EuTaWO6 (P4mm, No. 99) / r2SCAN / total magnetic moment per atom 0.0 μB per atom